1. InGaZnO4 (amorphous, low density, 4.75 g/cm³), In atom (with a share of the trapped electrons; neighbours O at 2.11, 2.21, 2.24 and 2.25 Å; nearest metal Zn at 2.58 Å; 1.52 Å from the defect) at an O vacancy (charge 0; the missing O was bonded to 1 In, 1 Ga and 1 Zn; nearest metals In at 1.5 Å, Zn at 1.7 Å, Ga at 2.7 Å, Zn at 2.9 Å and Zn at 3.5 Å): r2SCAN ΔSCF (remark: not checked against measurements; a learned potential made the glass; includes a lasting rearrangement of the glass) core-level In 3d binding-energy shift (relative to its element's mean in the defect-free film) -1.04 eV
2. cubic indium phosphide (F-43m), P-site vacancy paired with H at an interstitial site, charge +2, atom: In with 3 P at 2.50 to 2.51 Å, 3.0 Å from the defect: r2SCAN ΔSCF (remark: such values missed their lab check, which had only other elements; one k-point can split like atoms by about 0.3 eV) core-level In 3d binding-energy shift (relative to the perfect crystal) 1.04 eV, initial-state part of the In 3d shift (relative to the perfect crystal) 1.06 eV, final-state (screening) part of the In 3d shift (relative to the perfect crystal) -0.02 eV
3. amorphous Al2O3 on amorphous In3GaZn2O8, In atom (bonded to 4 O at 2.03 to 2.12 Å; 3.5 Å from the defect's centre; 4.9 Å into the amorphous In3GaZn2O8 from the interface) at an O vacancy with added 2 H (charge +2; 2.0 Å into the amorphous In3GaZn2O8 from the interface) in a stack: r2SCAN ΔSCF on HSE06 geometries (remark: atoms' shifts narrowly missed their lab check; one small model of the interface; includes a wider rearrangement of the stack; the passivant doesn't stay bonded at the defect) core-level In 3d binding-energy shift (relative to the mean line inside the amorphous In3GaZn2O8 without the defect) 0.86 eV
4. amorphous In2O3, nearest metal to an H on metal at an O vacancy holding two H (charge 0): HSE06 ΔSCF on r2SCAN geometries (remark: not checked against measurements; a learned potential made the glass; some sites aren't minima in HSE06; some sites include a lasting rearrangement of the glass) core-level In 3d binding-energy shift (relative to its element's mean in the defect-free film, mean over 8 sites where that is In) 0.20 eV, core-level In 3d binding-energy shift (relative to its element's mean in the defect-free film, lowest of 8 sites where that is In) -0.35 eV, core-level In 3d binding-energy shift (relative to its element's mean in the defect-free film, highest of 8 sites where that is In) 0.57 eV, scatter (1σ) of the core-level In 3d binding-energy shift (over 8 sites where that is In) 0.29 eV
5. a-In–Ga–Zn–O with cation ratio In:Ga:Zn = 1:2:1, In atom (with a share of the trapped electrons; neighbours O at 2.22, 2.23 and 2.45 Å; nearest metal Ga at 2.95 Å; 2.9 Å from the defect) at interstitial H (charge -1; as a hydroxyl; nearest metals Ga at 2.3 Å, In at 2.5 Å, Ga at 2.6 Å, In at 2.8 Å and Ga at 2.9 Å): r2SCAN ΔSCF (remark: not checked against measurements; a learned potential made the glass; it may ionize in a larger cell; metals trap two of the electrons, and in HSE06 such forms are almost never as stable as charge +1; includes a lasting rearrangement of the glass; without the cell's charged background, about 0.2 eV higher per unit of positive charge) core-level In 3d binding-energy shift (relative to its element's mean in the defect-free film) -0.90 eV